Computed values

[OFR2] rock-salt MgSe, -4.5% uniaxial strain along [111]: energy difference ΔE with respect to the unstrained lattice = 14.72 meV per atom, σ (uniaxial, tension positive) = -5.126 GPa
[GFN1-xTB (tight binding)] zinc-blende CSi, +1.5% biaxial strain in the (110) plane, other dimensions held: energy difference ΔE with respect to the unstrained lattice = 7.869 meV per atom, mean in-plane stress σ_∥ (positive = tensile) = 7.223 GPa
[PET-MAD-S 1.6 (machine-learned potential)] α-PbO2-type GeO2, +4.5% shear strain between [010] and [100]: energy difference ΔE with respect to the unstrained lattice = 9.934 meV per atom, shear component of the stress tensor = 7.699 GPa
[r2SCAN] Hg2S3Se3Zn4 (P3m1), +2% uniaxial strain along [0001]: energy difference ΔE with respect to the unstrained lattice = 2.747 meV per atom, σ (uniaxial, tension positive) = 1.916 GPa
[SevenNet-0 (machine-learned potential)] LaO4Ta (Cmc2_1), +1% uniaxial strain along [010]: energy difference ΔE with respect to the unstrained lattice = 0.405 meV per atom, σ (uniaxial, tension positive) = 0.916 GPa
[r²SCAN+D3(BJ)-ATM] H6RuSr2 (Fm-3m), +3% biaxial strain in the (001) plane: energy difference ΔE with respect to the unstrained lattice = 8.039 meV per atom, mean in-plane stress σ_∥ (positive = tensile) = 3.438 GPa
[MACE-MPA-0 (machine-learned potential)] TaNi5 (P-62m), -1.5% uniaxial strain along [0001]: energy difference ΔE with respect to the unstrained lattice = 2.366 meV per atom, σ (uniaxial, tension positive) = -4.284 GPa
[LDA] Se2Te (C2), -2.25% biaxial strain in the (010) plane, other dimensions held (remark: doubtful: it relaxed to a cell whose proportions differ from the given one's by over 8%): energy difference ΔE with respect to the unstrained lattice = 11.15 meV per atom, mean in-plane stress σ_∥ (positive = tensile) = -3.228 GPa
[PBEsol] Ba2O3Sr (Immm), +1.5% uniaxial strain along [010]: energy difference ΔE with respect to the unstrained lattice = 1.516 meV per atom, σ (uniaxial, tension positive) = 1.631 GPa
[HSE06] Ag8Al (I4/mmm), -3% biaxial strain in the (110) plane (remark: doubtful): energy difference ΔE with respect to the unstrained lattice = 9.726 meV per atom
[LDA] AsIn4PSb2 (I-4), +1% uniaxial strain along [001]: energy difference ΔE with respect to the unstrained lattice = 0.384 meV per atom, σ (uniaxial, tension positive) = 0.440 GPa
[Stillinger-Weber (force field)] β-GaN, -2.4% biaxial strain in the (001) plane, other dimensions held: energy difference ΔE with respect to the unstrained lattice = 19.93 meV per atom, mean in-plane stress σ_∥ (positive = tensile) = -12.15 GPa
[r²SCAN+SOC] Rh3SbZn2 (P-3m1), +3% uniaxial strain along [11-20] (remark: doubtful): energy difference ΔE with respect to the unstrained lattice = 6.682 meV per atom
[r2SCAN] Al3BN4 (P-43m), +1% biaxial strain in the (110) plane, other dimensions held: energy difference ΔE with respect to the unstrained lattice = 3.382 meV per atom, mean in-plane stress σ_∥ (positive = tensile) = 5.762 GPa
[PET-OMat-S (machine-learned potential)] CdHgSSe3Zn2 (Cm), -1.5% biaxial strain in the (001) plane: energy difference ΔE with respect to the unstrained lattice = 2.589 meV per atom, mean in-plane stress σ_∥ (positive = tensile) = -1.083 GPa
[r2SCAN] SnGeSTe (R3m), +2.4% biaxial strain in the (0001) plane, other dimensions held: energy difference ΔE with respect to the unstrained lattice = 9.960 meV per atom, mean in-plane stress σ_∥ (positive = tensile) = 2.418 GPa
[PBEsol+D3] ordered InP0.75As0.25 (P3m1), +2.4% uniaxial strain along [0001]: energy difference ΔE with respect to the unstrained lattice = 5.246 meV per atom, σ (uniaxial, tension positive) = 2.673 GPa
[PBEsol] O6PbTa2 (P4/mmm), +0.75% uniaxial strain along [001]: energy difference ΔE with respect to the unstrained lattice = 0.780 meV per atom, σ (uniaxial, tension positive) = 2.381 GPa
[PET-OMat-S (machine-learned potential)] Y4AsP2Se (P2/m), +1.5% biaxial strain in the (001) plane, other dimensions held: energy difference ΔE with respect to the unstrained lattice = 5.912 meV per atom, mean in-plane stress σ_∥ (positive = tensile) = 2.602 GPa
[rev-vdW-DF2] berndtite (S2Sn) (P-3m1), +1.6% uniaxial strain along [11-20], other dimensions held: energy difference ΔE with respect to the unstrained lattice = 1.943 meV per atom, σ (uniaxial, tension positive) = 1.837 GPa
[PBEsol] AuInTe2 (P1), +1.6% biaxial strain in the (001) plane, other dimensions held: energy difference ΔE with respect to the unstrained lattice = 3.417 meV per atom, mean in-plane stress σ_∥ (positive = tensile) = 1.095 GPa
[PBEsol] AgGaGeSe4 (I-4), +2.4% uniaxial strain along [100]: energy difference ΔE with respect to the unstrained lattice = 1.436 meV per atom, σ (uniaxial, tension positive) = 0.793 GPa
[PET-OMAD-S+D3(BJ) (machine-learned potential)] Al3PSb2 (I-4m2), -1% biaxial strain in the (110) plane: energy difference ΔE with respect to the unstrained lattice = 1.377 meV per atom, mean in-plane stress σ_∥ (positive = tensile) = -0.878 GPa
[r2SCAN] B2NP (R3m), +1.5% biaxial strain in the (0001) plane: energy difference ΔE with respect to the unstrained lattice = 6.432 meV per atom, mean in-plane stress σ_∥ (positive = tensile) = 7.629 GPa